Simulation summary

Sc3Re2GeB2 (Fmm2, orthorhombic) by r²SCAN -> magnetic moment 0.0 μ_B/atom
zinc indium fluoride Zn3In2F8 (C2/m, monoclinic) by r²SCAN+rVV10 -> magnetic moment 0.0 μ_B/atom